First-principles data

compound, space group, case, method, remark, result
reaction Al(CH3)2Cl* → Al(CH3)Cl* + CH3* on Al/Ni-terminated NiAl(110) precovered with 2.4 dmap per nm², -, "1.64 nm² cell, dmap: 1-dimethylamino-2-propoxide", harmonic transition-state theory on rev-vdW-DF2, "this method missed its lab check on clean surfaces' barriers; the layer has a lower arrangement that the search missed; the barrier may be too high, as the path starts above the reactants' lowest state; the layer rearranges into a higher form than its reference, and a lower one may exist; any barrier to entering the layer is left out; may be too fast, as any rise to the separated fragments isn't counted", "common logarithm of the reaction probability per surface collision from the gas phase at 300 °C, layer blocking not included -3.5"
α-GaN, -, "(As_N + As_N) complex, charge +1, spin 1/2, about Cs symmetry, nucleus: Ga with 4 N at 1.95 to 1.96 Å, 3.31 Å from the atom with the most spin, mean of 2 alike", HSE06, the isotropic part lacks core polarization, smallest-magnitude principal value of the ⁶⁹Ga hyperfine tensor -5.49 MHz; gallium-69 hyperfine parameter along the principal axis of second-strongest coupling -7.63 MHz; principal value of A(⁶⁹Ga) with the greatest magnitude -8.21 MHz
TaSi2, No. 180, "freestanding 0.37 nm (10-10) film, 5-layer slab, Si-terminated on both sides, outermost Si–Si interlayer spacing 0.66 Å before relaxation", RPBE on rescaled r²SCAN geometries, this method missed its lab check on elements' work functions, workfunction ϕ 4.46 eV
clean TiN(100) slab, -, "N atom (in C2H6N; bonded to 2 C, and to Ti of the surface) of the adsorbed product of the step ZrCp(NMe2)3 → Zr(C5H5)(NMe2)2* + NMe2*, adsorption density 0.86 nm⁻²", r²SCAN ΔSCF on r²SCAN+rVV10 geometries, not checked against measurements; the program warned about the relaxation's electronic state; the product may have lower forms; the hole is probably overscreened in this small cell, "core-level N 1s binding-energy shift (relative to N bonded to 2 C and Zr in gaseous ZrCp(NMe2)3, a mean over 3 such atoms, after adding the adsorbate-free surface's work function) -2.12 eV; final-state (screening) part of the N 1s shift (relative to N bonded to 2 C and Zr in gaseous ZrCp(NMe2)3, a mean over 3 such atoms, after adding the adsorbate-free surface's work function) -1.89 eV"
alpha-AlF3, R-3c, Br on F's site, r²SCAN with HSE06 band edges, the carriers may be the host's own; a charge may not be stable, most positive stable charge 3 e
O at the Σ11 (113)[1-10] symmetric tilt grain boundary in fcc Al, -, "interstitial solute, areal density 7.56 nm⁻²", r²SCAN + Landauer transport, this method missed its lab check on pure metals' clean boundaries; may not be converged, added area-specific resistance vs. the undoped boundary 0.411 fΩ m²; RA 0.757 fΩ m²; average electron reflection coefficient 52.0 %; Landauer G/A 0.6874 ×10¹⁵ S/m²
reaction Ru(C2H5)Cp(CO)2* + H* → RuCp(CO)2* + C2H6* on Ru(10-15) precovered with 11.8 H per nm², -, 1.69 nm² surface supercell, RPBE//rev-vdW-DF2, -, barrier height from the separately adsorbed reactants 0.27 eV
2H-MoS2 (space group P63/mmc) with I replacing 1% of the S atoms (3.7×10²⁰ cm⁻³), -, "layered bulk, periodic dopants (q = 0), undoped r2SCAN+rVV10 cell, w/o SOC", LAK on r²SCAN+rVV10 geometries, not checked against measurements; its carriers are neither clearly free nor bound, ΔE_V on doping (host-core aligned) -0.007 eV; spectral weight retained by the valence band edge 99 %; percentage contribution of iodine to the valence band maximum (VBM) 0.1 %; E_v(minority spin) − E_v(majority spin) 0.018 eV